DFT results

Crystal, Symmetry, Theory, Result
LaThN2I, Cmcm, r2SCAN meta-GGA, net magnetic moment μ 0.00 Bohr magnetons per atom
trigonal Sr4Zn2Sn3N8, No. 164, r2SCAN+rVV10, rigidity modulus 81 GPa; Young's modulus of elasticity 205 GPa